Calculated properties

At the r2SCAN on r2SCAN+rVV10 geometries level, a B atom (bonded to 2 Cl, and to 2 Cu of the surface) of intact adsorbed BCl2 on Cu(111) (clean surface) (coverage 1.14 per nm²) shows a Bader charge on B in the ground state of 1.11 e, a Bader charge on B in the core-hole state, including the charge of the hole of -0.06 e and an adsorbate Bader electron gain in the core-hole state (overstates charge transfer) of 1.33.